ThTc2 (P63/mmc): theory against experiment

Superconducting temperature
- calculated, r²SCAN, by McMillan's formula: 3 K
- calculated, PBEsol with spin–orbit coupling: 2.3 K
- calculated, r²SCAN, by Allen and Dynes formula: 3.1 K
- calculated, isotropic Eliashberg theory in PBEsol: 2.4 K
- calculated, PBEsol with spin–orbit coupling, by Allen and Dynes formula: 2.7 K
- calculated, anisotropic Eliashberg theory in PBEsol: 2.5 K
- calculated, r2SCAN: 2.6 K
- calculated, PBEsol with spin–orbit coupling, by McMillan's formula: 2.7 K
- measured: 5.3 K (C-14)

Band gap
- calculated, r2SCAN: 0.00 eV
- calculated, PBE: 0.00 eV
- calculated, PBEsol: 0.00 eV
- measured: 0 eV (C-14, a metal, no gap)